DFT results

## the gas-phase dissociative electron attachment e⁻ + Sc(OMe)2 → Sc(OMe) + OCH3⁻
PBE0-D3(BJ)//ωB97X-D3(BJ) results
remark: not checked against measurements
Eth (thermochemical, 0 K): 3.21 eV

## dissociative electron capture by gaseous Mo(SiH₃)F₅ to give Mo(SiH₃)F₄⁻ and atomic fluorine
PBE0-D3(BJ)//ωB97X-D3(BJ) results
remark: not checked against measurements
Eth (thermochemical, 0 K): 0.24 eV

## dissociative electron attachment to gas-phase Mo(O₂CH) giving Mo⁻ + O₂CH
CCSD(T)//ωB97X-D3(BJ) results
remark: not checked against measurements
Eth (thermochemical, 0 K): 3.10 eV

## CuF⁻ + NH₂ channel of dissociative attachment to CuF(NH₂) in the gas phase
PBE0-D3(BJ)//ωB97X-D3(BJ) results
remark: not checked against measurements; the double hybrid and the other functionals disagree
Eth (thermochemical, 0 K): 1.40 eV